Calculations on substitutional Hf on the Al site in corundum (Al2O3) (charge -1, atom: Al with 3 O at 1.81 Å, 2.7 Å from the defect) with r2SCAN meta-GGA yield an Al Bader charge q (ground state) of 2.23 e and a Bader charge difference Δq of Al (defective minus pristine crystal) of -0.28 e.
With r²SCAN on r²SCAN+rVV10 geometries, we obtain for a surface Al atom (bonded to 6 Ni and 4 Al, and to O of the adsorbate; 0.1 Å above the adsorbate-free surface's top heavy atom; one of 4 alike) beside reacted O2 (split into 2 × O (on Al and Ni)) on bare NiAl(110) (coverage 1.08 per nm²) (remark: other products may be lower) a ground-state q_Bader(Al) of 1.84 e and a Bader atomic charge q(Al) in the core-hole final state, hole charge counted of 0.68 e.
Calculations on interstitial O in wurtzite AlN (P63mc) (charge 0, atom: Al with 1 O at 1.73 Å and 3 N at 1.86 to 1.88 Å, 1.7 Å from the defect) with r2SCAN meta-GGA yield an Al Bader charge q (ground state) of 2.42 e and a Bader charge difference Δq of Al (defective minus pristine crystal) of 0.02 e.
Calculations on a surface Al atom (bonded to 6 Al, and to C of the adsorbate; 0.3 Å above the adsorbate-free surface's top heavy atom) beside intact adsorbed acetylacetone (enol) on adsorbate-free Al(111) (adsorbed at an areal density of 0.91/nm²) with r²SCAN on r²SCAN+rVV10 geometries yield a ground-state q_Bader(Al) of 0.71 e and a Bader atomic charge q(Al) in the core-hole final state, hole charge counted of -0.62 e.